{"formula": "MoS₂ (molybdenum disulphide)", "case": "two-dimensional crystal, ε_biax = -1.6% in plane", "xc": "SevenNet-l3i5 (machine-learned potential)", "energy relative to the unstrained structure [meV per atom]": 8.043, "mean in-plane 2D stress (positive = tensile) [N/m]": -2.855}